First-principles data

According to DFT-r2SCAN, tetragonal YHf8Ga3 (P4/mmm) has a bulk modulus of 102 GPa.